HgZnS2 (P-4m2), (001) surface, ending in half a plane of Hg over S / r2SCAN / outward relaxation of surface Hg atoms relative to the slab center: -1.17 Å
Na3InCl6 (P-31c), (10-10) surface, ending in half a plane of Na over 2 Cl / r2SCAN+rVV10 / outward relaxation of surface Na atoms relative to the slab center: -0.28 Å
orthorhombic NdNiGa2 (Cmmm, orthorhombic), (100) facet, NdNiGa2-terminated, with NdNiGa2 beneath / r2SCAN / outward relaxation of surface Nd atoms relative to the slab center: -0.08 Å / outward relaxation of surface Ni atoms relative to the slab center: -0.17 Å
eta-MgZn2, (10-10) facet, Mg2Zn-terminated, with 2 Zn beneath / r2SCAN / outward relaxation of surface Mg atoms relative to the slab center: -0.01 Å / outward relaxation of surface Zn atoms relative to the slab center: 0.15 Å
Ba2InAlO5 (P63/mmc), (10-10) surface, ending in half a plane of O over Ba3In2O2, 4 O and Ba2Al4O4 / r2SCAN / outward relaxation of surface O atoms relative to the slab center: 0.54 Å
rhombohedral Tb7FeI12 (R-3, rhombohedral), (11-20) facet, I-terminated, with I beneath / r2SCAN+rVV10 / outward relaxation of surface I atoms relative to the slab center: -0.07 Å
rhombohedral Sc3Rh4Cu (R-3m, rhombohedral), (0001) facet, terminated by a half layer of Cu, with Rh beneath / r2SCAN / outward relaxation of surface Cu atoms relative to the slab center: -0.23 Å
Sc3Cu4Si4 (Immm), (100) surface, ending in Sc3Cu4Si4 over Sc3Cu4Si4 / r2SCAN / outward relaxation of surface Si atoms relative to the slab center: 0.09 Å / outward relaxation of surface Cu atoms relative to the slab center: -0.13 Å / outward relaxation of surface Sc atoms relative to the slab center: -0.08 Å